Simulation summary

compound	symmetry	theory	remark	heat of formation [eV/atom]
Hf2Mo3Si4	P21/c	vdW-DF3-opt2	doubtful: it includes the strain energy of another functional's geometry	-0.6
Y$_{4}$Ag$_{4}$Se$_{3}$STe$_{4}$	Pm	r2SCAN+D3(BJ)	-	-1.3
La$_{2}$SnO$_{5}$	Pbam	PBEsol	-	-2.8
BaLaSi$_{2}$	Cmcm	r²SCAN	-	-0.7
CsTlTeSe$_{2}$	C2/m	r²SCAN	-	-0.6
Ni$_{3}$Bi$_{2}$Te$_{2}$	C2/m	PET-OMat-S (machine-learned potential)	-	-0.1
Hf$_{3}$ZrTi$_{4}$As$_{4}$	Amm2	HSE06	-	-1.1
Be3ZnTe2S2	Cmm2	optPBE-vdW	-	-0.7
Au$_{2}$GeSb	R$\bar{3}$m	r2SCAN+SOC	doubtful: it includes the strain energy of another functional's geometry	0.1
Al$_{2}$WO$_{6}$	P$\bar{3}$1m	revTPSS	doubtful: it includes the strain energy of another functional's geometry	-2.6
InSb$_{2}$S$_{4}$F	C2/m	SOGGA11	doubtful: it includes the strain energy of another functional's geometry	-0.5
Pb$_{2}$HfZrO$_{6}$	R$\bar{3}$	PBEsol	-	-2.5